Computed values

bare Mo(110), C atom (bonded to 3 H and C; one of 4 alike) of intact adsorbed Si(OEt)4, coverage 0.89 per nm² by PBEsol ΔSCF on r2SCAN+rVV10 geometries (remark: not checked against measurements; partly dissociated, with a bond stretched by over 18%; the hole is probably overscreened in this small cell; a charge-transfer final state, so the main line may lie higher) -> core-level C 1s binding-energy shift (relative to C bonded to 3 H and C in gaseous Si(OEt)4, after adding the adsorbate-free surface's work function) -0.07 eV
amorphous SiO2 with 4.1 OH per nm², C atom (in C3H10N, which has no bond to the surface; bonded to 3 H and C) of reacted HNEtMe (turned into C3H10N (with H from the slab, with no bond to the surface)), coverage 0.69 per nm² by HSE06 ΔSCF on r2SCAN+rVV10 geometries (remark: not checked against measurements; one small patch, and a learned potential made the glass; the surface is metastable, as it has a lower form; other products may be lower) -> core-level C 1s binding-energy shift (relative to C bonded to 3 H and C in gaseous HNEtMe) 0.33 eV
clean Ru(0001), C atom (in C2H6N; bonded to 3 H and N; one of 4 alike) of the adsorbed product of the step Ti(NMe2)3* → Ti(NMe2)2* + NMe2* (earlier: Ti(NMe2)4 dissociates at its bond to NMe2), adsorption density 0.99 nm⁻² by RPBE ΔSCF on r2SCAN+rVV10 geometries (remark: not checked against measurements; the product may have lower forms) -> ΔE_B(C 1s) vs. gas-phase Ti[N(CH3)2]4 (C bonded to 3 H and N) after adding Φ of the adsorbate-free surface to the Fermi-referenced E_B -0.60 eV
α-alumina (space group #167), Cᵢ, charge 0, atom: C with 1 O at 1.31 Å and 2 Al at 1.91 to 1.96 Å, part of the defect by HSE06 ΔSCF on r2SCAN geometries (remark: such values missed their lab check) -> C 1s XPS chemical shift vs. C on the Al site (q = +1) -7.24 eV